First-principles data

compound	space group	case	theory	remark	conduction-band effective mass [m_e]	experimental value
monoclinic In2Al5AsSb4P2	Cm, #8	-	LDA	-	0.09	-
monoclinic HfGeSi4N8	Pm, #6	-	PBE	-	0.89	-
monoclinic Hf2ZrS6	C2/m, #12	two-dimensional structure, 1 ML	optB88-vdW	doubtful	0.46	-
tetragonal Ba2SrCaTi4O12	I4/mmm, #139	-	PBE	-	0.57	-
hexagonal SnO2	P6_422, #181	-	PBEsol	-	0.47	SnO2 (P42/mnm): electron mass 0.3 m_e (density-of-states)
1T-SnSe2	P-3m1, #164	two-dimensional structure, 1 ML	r²SCAN+rVV10	-	0.32	-
tetragonal Bi4O4BrCl3	I4mm, #107	-	PBE+D3(BJ)	-	0.39	-
Cd4TeS3	P-43m	-	RPBE+D3	-	0.11	-